First-principles data

At the PBEsol level, MgLi2SnS4 (I-42m) shows a shear modulus (Hill average) of 15.85 GPa, a Young's modulus (Hill average) of 42.06 GPa, an elastic constant C11 of 55.85 GPa, an elastic constant C12 of 40.53 GPa, an elastic constant C13 of 32.14 GPa and an elastic constant C33 of 47.36 GPa.